Computed values

When KNaSiF6 in F-43m, No. 216 is calculated with HSE06, the calculated lowest direct bandgap is 9.84 eV.